{"compound": "Ag₄ClI₃", "space_group": "#156", "system": "-1% strain applied along the [112̄0] axis", "method": "PBE+D3(BJ)", "directionally averaged hole effective mass (harmonic mean) [m0]": 0.647, "strain energy E_s [meV atom⁻¹]": 0.143, "applied uniaxial stress (σ > 0 for tension) [GPa]": -0.148}
{"compound": "TiO2(B)", "space_group": "C2/m", "system": "-1% uniaxial strain along [010]", "experimental value": "unstrained TiO2 (anatase, I41/amd): hole mass 0.8 m_e (298 K)", "method": "GFN1-xTB (tight binding)", "remark": "doubtful", "directionally averaged hole effective mass (harmonic mean) [m0]": 2.847}